Compound & Symmetry & Functional & Calculated electronic band gap [eV] \\
\hline
BeP$_2$Zn & Cmcm, no. 63 & hybrid DFT (HSE06) & 0.00 \\
AlNa$_3$O$_{12}$Ru$_2$Si$_2$ & I4$_1$/acd, no. 142 & hybrid DFT (HSE06) & 2.28 \\
Cl$_{12}$Ni$_2$RuTi & P312, no. 149 & r2SCAN+U+rVV10 & 0.26 \\
O$_{14}$Sr$_6$ & P-1, no. 2 & DFT (r2SCAN) & 0.35 \\
FeNi$_2$V$_5$ & P-4m2, no. 115 & DFT (r2SCAN) & 0.00 \\
CaPt2Si & Cmcm & DFT (r2SCAN) & 0.00 \\
NaScGeS4 & Pnma & hybrid DFT (HSE06) & 2.73 \\
Al$_2$MnO$_5$ & C2/c, no. 15 & hybrid DFT (HSE06) & 3.19 \\